{"compound": "Rb4Zn2PbSn", "space_group": "No. 38", "system": "neutral Rb vacancy (VRb) (site 1 of 2), 32 atoms per supercell", "method": "PBE0", "remark": "doubtful", "net magnetic moment of the simulation cell (spin only) [μ_B]": 1}